- SrPdCd2 (space group Cmcm): r2SCAN meta-GGA N(EF) 0.55 per eV per atom
- Zr8O3N2 (space group C2/m): r2SCAN meta-GGA N(EF) 0.30 per eV per atom
- MgZrPd2Cu2Al2 (space group P-4m2): r2SCAN meta-GGA N(EF) 0.42 per eV per atom
- Co3Al4 (space group R-3m): r2SCAN meta-GGA N(EF) 0.66 per eV per atom
- ScAgZn (space group P6_3/mmc): r2SCAN meta-GGA N(EF) 0.52 per eV per atom
- La2Pd3Ge2 (space group C2/m): r2SCAN meta-GGA N(EF) 0.43 per eV per atom
- ErFe4B (space group P6/mmm): r2SCAN meta-GGA N(EF) 0.37 per eV per atom
- Sr2PtZn4Ge3 (space group P-4m2): r2SCAN meta-GGA N(EF) 0.36 per eV per atom